Calculated properties

[PBE0-D3(BJ)//ωB97X-D3(BJ)] gas-phase abstraction Ru(dmbd)(CO)3 + CH3 → Ru(CH3C(CH2)C(CH2)CH2)(CO)3 + CH4, dmbd: 2,3-dimethylbutadiene (remark: the same calculation in ωB97M-V missed its lab check on activation energies): enthalpy of the doublet transition state relative to the separated reactants at 298 K = 28.7 kJ/mol